First-principles data

Q: What does r2SCAN give for ScMg6Zn6 (space group Immm, #71)?
A: The shortest Zn–Zn bond length is 2.63 Å, the Mg–Zn nearest-neighbor distance is 2.75 Å and the Sc–Mg nearest-neighbor distance is 3.15 Å.

Q: What does r2SCAN give for CsRbBeF4 (space group P2_1/m, #11)?
A: The Be–F nearest-neighbor distance is 1.54 Å, the Rb–F nearest-neighbor distance is 2.79 Å and the Cs–F nearest-neighbor distance is 3.09 Å.

Q: What does r2SCAN give for ScMg (space group Pmmn, #59)?
A: The shortest Mg–Mg bond length is 3.08 Å and the Sc–Mg nearest-neighbor distance is 3.15 Å.

Q: What does r2SCAN+rVV10 give for C10H4Br4N2 (space group P-1, #2)?
A: The C–H nearest-neighbor distance is 1.08 Å, the C–N nearest-neighbor distance is 1.31 Å, the shortest C–C bond length is 1.38 Å and the C–Br nearest-neighbor distance is 1.89 Å.

Q: What does r2SCAN give for Y3Mg2Ni2 (space group Cmmm, #65)?
A: The shortest Ni–Ni bond length is 2.36 Å, the Y–Ni nearest-neighbor distance is 2.83 Å, the Mg–Ni nearest-neighbor distance is 2.90 Å and the Y–Mg nearest-neighbor distance is 3.34 Å.

Task: estimate the r2SCAN+rVV10 result for Cs3PdAu2Br9 (space group P-3m1, #164).
Answer: Pd–Br nearest-neighbor distance 2.59 Å, Au–Br nearest-neighbor distance 2.68 Å and Cs–Br nearest-neighbor distance 3.75 Å

Q: What does r2SCAN give for BaPd2S3 (space group P4_12_12, #92)?
A: The Pd–S nearest-neighbor distance is 2.30 Å and the Ba–S nearest-neighbor distance is 3.17 Å.

Q: What does r2SCAN give for LiCdPaS4 (space group Imma, #74)?
A: The Li–S nearest-neighbor distance is 2.49 Å, the Pa–S nearest-neighbor distance is 2.61 Å and the Cd–S nearest-neighbor distance is 2.67 Å.

Q: What does r2SCAN+rVV10 give for TaTe3 (space group Cmcm)?
A: The Ta–Te nearest-neighbor distance is 2.79 Å.

Task: estimate the r2SCAN result for Li2CePaSe4 (space group P2/m).
Answer: Li–Se nearest-neighbor distance 2.84 Å, Pa–Se nearest-neighbor distance 2.90 Å and Ce–Se nearest-neighbor distance 2.97 Å

Q: What does r2SCAN+U give for Ca2FeO4 (space group Pbam, #55)?
A: The Fe–O nearest-neighbor distance is 1.82 Å and the Ca–O nearest-neighbor distance is 2.32 Å.

Task: estimate the r2SCAN result for Y2Au3Zn9 (space group Cmcm, #63).
Answer: shortest Zn–Zn bond length 2.56 Å, Au–Zn nearest-neighbor distance 2.60 Å and Y–Zn nearest-neighbor distance 3.04 Å

Task: estimate the r2SCAN+rVV10 result for C10H10B2N4 (space group P2_1/m, #11).
Answer: C–H nearest-neighbor distance 1.06 Å, H–B nearest-neighbor distance 1.20 Å, shortest C–C bond length 1.21 Å and C–N nearest-neighbor distance 1.33 Å

Q: What does r2SCAN+rVV10 give for Ba3InCmS6 (space group R-3c, #167)?
A: The In–S nearest-neighbor distance is 2.64 Å, the Cm–S nearest-neighbor distance is 2.81 Å and the Ba–S nearest-neighbor distance is 3.16 Å.

Task: estimate the r2SCAN result for Ca3Rh3Ge8 (space group C2/m, #12).
Answer: Rh–Ge nearest-neighbor distance 2.45 Å and Ca–Ge nearest-neighbor distance 2.94 Å

Task: estimate the r2SCAN result for RhAu2Zn6 (space group C2/m, #12).
Answer: shortest Zn–Zn bond length 2.57 Å, Rh–Zn nearest-neighbor distance 2.59 Å and Au–Zn nearest-neighbor distance 2.65 Å

Q: What does r2SCAN give for Mg7Ag2Au2 (space group Imm2, #44)?
A: The Mg–Au nearest-neighbor distance is 2.73 Å and the Mg–Ag nearest-neighbor distance is 2.76 Å.

Q: What does r2SCAN give for V5Sb (space group Cmmm)?
A: The shortest V–V bond length is 2.57 Å and the V–Sb nearest-neighbor distance is 2.69 Å.

Q: What does r2SCAN+rVV10 give for LaYBiTe (space group R3m)?
A: The Y–Bi nearest-neighbor distance is 3.12 Å, the Y–Te nearest-neighbor distance is 3.14 Å and the La–Bi nearest-neighbor distance is 3.24 Å.

Task: estimate the r2SCAN+rVV10 result for C9H18O5 (space group P2_1, #4).
Answer: H–O nearest-neighbor distance 0.98 Å and C–H nearest-neighbor distance 1.09 Å

Q: What does r2SCAN give for LaRuZn2 (space group Pnma)?
A: The Ru–Zn nearest-neighbor distance is 2.56 Å, the shortest Zn–Zn bond length is 2.56 Å and the La–Ru nearest-neighbor distance is 2.72 Å.

Q: What does r2SCAN+rVV10 give for Cu3TeS (space group P2_1/m, #11)?
A: The Cu–S nearest-neighbor distance is 2.23 Å and the Cu–Te nearest-neighbor distance is 2.57 Å.

Task: estimate the r2SCAN+rVV10 result for Rb2TlIrCl6 (space group Pmmn).
Answer: Ir–Cl nearest-neighbor distance 2.35 Å, Tl–Cl nearest-neighbor distance 2.92 Å and Rb–Cl nearest-neighbor distance 3.43 Å

Q: What does r2SCAN give for delta-Ti3Hg?
A: The Ti–Hg nearest-neighbor distance is 2.94 Å and the shortest Ti–Ti bond length is 2.94 Å.

Task: estimate the r2SCAN+U result for NaCe3Br8 (space group R-3m, #166).
Answer: Ce–Br nearest-neighbor distance 2.99 Å and Na–Br nearest-neighbor distance 3.00 Å

Task: estimate the r2SCAN+rVV10 result for BaCaCdSb2 (space group Cmc2_1, #36).
Answer: Cd–Sb nearest-neighbor distance 2.86 Å, Ca–Sb nearest-neighbor distance 3.16 Å and Ba–Sb nearest-neighbor distance 3.48 Å

Q: What does r2SCAN+rVV10 give for Rb3CaSn2Br9 (space group P-3m1, #164)?
A: The Ca–Br nearest-neighbor distance is 2.82 Å, the Sn–Br nearest-neighbor distance is 2.87 Å and the Rb–Br nearest-neighbor distance is 3.89 Å.

Task: estimate the r2SCAN result for Mg8Ir2Zn (space group C2/m).
Answer: Mg–Ir nearest-neighbor distance 2.66 Å and Mg–Zn nearest-neighbor distance 2.81 Å

Q: What does r2SCAN give for CaY2Au2 (space group P4/mbm, #127)?
A: The Y–Au nearest-neighbor distance is 3.07 Å and the Ca–Au nearest-neighbor distance is 3.18 Å.

Q: What does r2SCAN give for PrAu2In (space group Fm-3m)?
A: The Au–In nearest-neighbor distance is 3.09 Å and the Pr–Au nearest-neighbor distance is 3.09 Å.

Q: What does r2SCAN give for KBa2PaO5 (space group Immm)?
A: The Pa–O nearest-neighbor distance is 2.18 Å, the Ba–O nearest-neighbor distance is 2.57 Å and the K–O nearest-neighbor distance is 3.27 Å.

Task: estimate the r2SCAN+rVV10 result for CaLa2InO (space group P4/mmm, #123).
Answer: Ca–O nearest-neighbor distance 2.44 Å, La–O nearest-neighbor distance 2.53 Å and La–In nearest-neighbor distance 3.51 Å